First-principles data

HfCoB4 in Cmmm was studied in r2SCAN meta-GGA, where its sizes of spin moments (with spin-orbit coupling, Co) equals 0.39 μB.

Within r2SCAN meta-GGA, Hf4Fe4Ge7 in I4/mmm is found to have a sizes of spin moments (with spin-orbit coupling, Fe) of 2.24 μB.

RbFeOsP2 in I-4m2 was studied in r2SCAN meta-GGA, where its sizes of spin moments (with spin-orbit coupling, Fe) equals 2.05 μB.

Within r2SCAN meta-GGA, MnRh2Ir8 in C2/m is found to have a sizes of spin moments (with spin-orbit coupling, Mn) of 3.42 μB, a sizes of spin moments (with spin-orbit coupling, Rh) of 0.15 μB and a net spin moment (with spin-orbit coupling) of 2.30 μB per formula unit.